Computed values

When a surface Cu atom (bonded to 9 Cu, and to O of the adsorbate; 0.1 Å above the adsorbate-free surface's top heavy atom; one of 6 alike) beside intact adsorbed RuO4 on pristine copper (111) substrate (at a coverage of 1.14/nm²) is calculated with r2SCAN ΔSCF on r2SCAN+rVV10 geometries (remark: its lab check passed, but had no case like this), the core-level Cu 2p3/2 binding energy (from the Fermi level, calibrated to one measured line) is 932.40 eV, the core-level Cu 2p3/2 binding-energy shift (relative to the substrate's own line) is -0.40 eV, the initial-state part of the Cu 2p3/2 shift (relative to the substrate's own line) is -0.37 eV and the final-state (screening) part of the Cu 2p3/2 shift (relative to the substrate's own line) is -0.03 eV.